Compound & Symmetry & Method & Shear modulus [GPa] & Young's modulus [GPa] \\
\hline
Hf3Pt & Pm-3n & PBE & 39.1 & 107 \\
GdYCo₄B₄ & P4/mmm & r2SCAN & 110.5 & 267 \\
MgAgAs-type ScAuSn & - & r2SCAN & 51.1 & 131 \\
MgAu₆Sb & Fm3̄m & r²SCAN+rVV10 & 11.7 & 34 \\